DFT results

r2SCAN+rVV10 run on HgPb3S3Se in Pmmm finished: DOS near EF (about ±0.2 eV) = 0.049 states/eV per atom
PET-OMat-S (machine-learned potential) run on CuAgPtNiAl4 in Pmmm finished: V/N = 14 Å³/atom
PET-OMAD-S (machine-learned potential) run on InAl2P2As in Imm2 finished: incompressibility = 72 GPa
WC run on Co3Ni in P-6m2 finished: DOS near EF (about ±0.2 eV) = 0.974 states/eV per atom, avg. Fermi velocity vF = 3.008 10⁵ m/s, electron spin polarization in an energy window around EF = -68.34 %, maximum local spin moment = 1.681 Bohr magnetons
PBEsol run on lithium orthotellurate (Li6TeO6) in R-3 (remark: doubtful) finished: theoretical minimum direct energy gap = 3.002 eV
r²SCAN run on Cr4CP3 in C2, at 8 GPa finished: DOS near EF (about ±0.4 eV) = 0.581 states/eV per atom
r²SCAN run on VCr7 in I4/mmm, at 6 GPa finished: unit-cell edge length a = 3.993 Å, unit-cell edge length c = 11.32 Å, density = 7.638 g/cm3, mean nearest-neighbour (NN) spacing = 2.441 Å, shortest V–neighbor distance in the first coordination shell = 2.455 Å, maximum first-shell bond length around vanadium = 2.455 Å
HSE06+D3(BJ) run on C4F6 in R-3m finished: V/N = 15 Å³/atom